Simulation summary

Q: What does DFT (r2SCAN) give for Hf2TlN3 [P-3m1]?
A: The magnetic moment is 0.00 μB per atom.

Task: estimate the hybrid DFT (HSE06) result for AlLaSrBaO5 [Pnma].
Answer: magnetic moment 0.00 μB per atom

Q: What does r²SCAN+rVV10 give for KAuF6 [R-3]?
A: The magnetic moment is 0.00 μB per atom.

Q: What does hybrid DFT (HSE06) give for Hf2TiO6 [P212121]?
A: The magnetic moment is 0.00 μB per atom.

Task: estimate the r²SCAN+rVV10 result for SnK4S4 [P-43n].
Answer: magnetic moment 0.00 μB per atom

Task: estimate the DFT (r2SCAN) result for PdRuCo [R-3m].
Answer: magnetic moment 0.00 μB per atom

Q: What does DFT (r2SCAN) give for CoTaB [Pnma] (remark: the magnetic order is undecided)?
A: The magnetic moment is 0.14 μB per atom.

Q: What does hybrid DFT (HSE06) give for NbCa3Na3O7 [R3]?
A: The magnetic moment is 0.00 μB per atom.

Task: estimate the DFT (r2SCAN) result for Sn3Ag5Sr2 [Ibam].
Answer: magnetic moment 0.00 μB per atom

Q: What does DFT (r2SCAN) give for NiCa2Si2 [C2/m]?
A: The magnetic moment is 0.00 μB per atom.

Q: What does hybrid DFT (HSE06) give for WZn3N4 [P6_3mc]?
A: The magnetic moment is 0.00 μB per atom.

Q: What does r²SCAN+rVV10 give for Be3MgTe4 [Pmc2_1]?
A: The magnetic moment is 0.00 μB per atom.

Task: estimate the r²SCANh result for GaCu16B15S32 [P-4].
Answer: magnetic moment 0.00 μB per atom

Task: estimate the r²SCAN+rVV10 result for La3BaSb2Te2 [P4/mmm].
Answer: magnetic moment 0.00 μB per atom

Task: estimate the DFT (r2SCAN) result for Al3Fe2Re5Sb2 [I4mm] (remark: the magnetic order is undecided).
Answer: magnetic moment 0.00 μB per atom

Q: What does r²SCAN+rVV10 give for Ga8Zn6PbSe20 [I-4]?
A: The magnetic moment is 0.00 μB per atom.

Q: What does DFT (r2SCAN) give for Ti2W3N5 [Amm2]?
A: The magnetic moment is 0.00 μB per atom.

Q: What does DFT (r2SCAN) give for corundum-type Ta2Mg4O9?
A: The magnetic moment is 0.00 μB per atom.

Q: What does DFT (r2SCAN) give for La3Ni [Pnma] (remark: the magnetic order is undecided)?
A: The magnetic moment is 0.09 μB per atom.

Task: estimate the DFT (r2SCAN) result for V2Ti2ThLa3O12 [P1].
Answer: magnetic moment 0.00 μB per atom

Task: estimate the DFT (r2SCAN) result for InIrP6 [Pn-3].
Answer: magnetic moment 0.00 μB per atom

Q: What does r²SCAN+U give for Fe2LaO5 [Pbam] (remark: the magnetic order is undecided)?
A: The magnetic moment is 0.06 μB per atom.

Task: estimate the DFT (r2SCAN) result for InCd5Cu2S8 [P2] (remark: the magnetic order is undecided).
Answer: magnetic moment 0.00 μB per atom

Task: estimate the DFT (r2SCAN) result for Ta16TiAl7O48 [Fmm2] (remark: the magnetic order is undecided).
Answer: magnetic moment 0.01 μB per atom